First-principles data

r2SCAN+rVV10 predicts that the SrSnO₃ (001)/BeTe (110) interface has a work per unit area to separate the interface into two free surfaces of 1.78 J/m2, a d_min (film–substrate) of 1.47 Å and an interface dipole barrier of -0.381 eV.